* Na6 O1 S5 [P31m, no. 157], +3.6% biaxial strain in the (0001) plane, other dimensions held: PBEsol energy relative to the unstrained cell 9.920 meV/atom, mean in-plane stress, positive in tension 1.906 GPa
* Co2NiSi6 [I4/mmm], +2% uniaxial strain along [100]: MACE-MPA-0 (machine-learned potential) energy relative to the unstrained cell 3.059 meV/atom, uniaxial stress, positive in tension 3.740 GPa
* In2 N1 Sb1 [R3m, no. 160], +1.5% uniaxial strain along [11-20], other dimensions held: PET-OMat-S (machine-learned potential) energy relative to the unstrained cell 0.833 meV/atom, uniaxial stress, positive in tension 0.724 GPa
* Pb2ZrTiO6 [Pmm2], +0.8% biaxial strain in the (001) plane: SevenNet-l3i5+D3(BJ) (machine-learned potential) energy relative to the unstrained cell -0.590 meV/atom, mean in-plane stress, positive in tension 0.387 GPa
* O3 Sn1 Sr1 [Imma, no. 74], -1.5% biaxial strain in the (001) plane: PET-OMat-S (machine-learned potential) energy relative to the unstrained cell 5.038 meV/atom, mean in-plane stress, positive in tension -4.024 GPa
* C1 Si3 [P3m1, no. 156], +1.8% shear strain between [0001] and [1-100]: Tersoff (force field) energy relative to the unstrained cell 0.989 meV/atom, shear stress 1.226 GPa
* Fe1 I2, ultrathin sheet, +0.5% biaxial strain in its plane: MACE-MPA-0 (machine-learned potential) (remark: not the ground state) energy relative to the unstrained cell 0.287 meV/atom, mean in-plane stress, positive in tension 0.192 N/m
* HInO2 [Pmn21], -2.4% biaxial strain in the (001) plane: r²SCAN+D4 energy relative to the unstrained cell 9.703 meV/atom, mean in-plane stress, positive in tension -6.300 GPa
* Al1 Ga5 Se6, ultrathin sheet, -1.5% biaxial strain in its plane: PET-MAD-S 1.6+D3(BJ) (machine-learned potential) energy relative to the unstrained cell 4.484 meV/atom, mean in-plane stress, positive in tension -1.629 N/m
* C1 Ge1 Se1 Zn1 [I212121, no. 24], +1.5% biaxial strain in the (100) plane: PBEsol energy relative to the unstrained cell 2.857 meV/atom, mean in-plane stress, positive in tension 2.023 GPa
* wurtzite SiC, -2% uniaxial strain along [1-100]: LDA energy relative to the unstrained cell 6.385 meV/atom, uniaxial stress, positive in tension -9.979 GPa
* V12AlSn3 [Pmmm], +2.25% biaxial strain in the (100) plane, other dimensions held: PBE energy relative to the unstrained cell 14.04 meV/atom, mean in-plane stress, positive in tension 6.844 GPa